First-principles data

alpha-Bi₂Mo₃O₁₂, Mn substituting for Mo (MnMo), site multiplicity 4, Wyckoff letter e, coordinates 0.26 0.13 0.8
functional: r2SCAN with HSE06 band edges
number of unpaired spins in charge state +1: 0.00
number of unpaired spins in charge state 0: 1
number of unpaired spins in charge state -1: 2
number of unpaired spins in charge state -2: 3
number of unpaired spins in charge state -3: 4

BaAl₄S₇ (No. 31), interstitial Ba (Baᵢ)
functional: r2SCAN with HSE06 band edges
remark: further charges may be stable
charge-state transition level (2+/+) referenced to the VBM: 3.22 eV
charge-state transition level (2+/+) under the CBM: 0.93 eV
charge-state transition level (+/0) referenced to the VBM: 3.58 eV
charge-state transition level (+/0) under the CBM: 0.57 eV

Fe₅Al₈ (No. 217), (1 0 0) face, terminated by half a plane of Fe over 2 Al
functional: DFT-r2SCAN
work function: 4.4 eV

RhSbP (P21/c), Ge on P's site
functional: DFT-HSE06
charge-state transition level (0/−) referenced to the VBM: 0.00 eV
charge-state transition level (0/−) under the CBM: 0.73 eV